{"compound": "CsCl-type ruthenium monosilicide", "space_group": "Pm-3m", "method": "PET-MAD-S 1.6 (machine-learned potential)", "remark": "without LO-TO splitting", "highest zone-center phonon [cm⁻¹]": 246}